Calculations on neutral interstitial fluorine in Ge (pure-element reservoirs, 32-atom supercell) with DFT-PBEsol yield an E$_f$ of -1.80 eV. With PET-OMat-S (machine-learned potential), we obtain for a neutral calcium vacancy in CaCN$_2$ (#12) (32-atom supercell at -0.5% equibiaxial strain parallel to (0001), pure elements as reservoirs) an E$_f$ of 7.29 eV.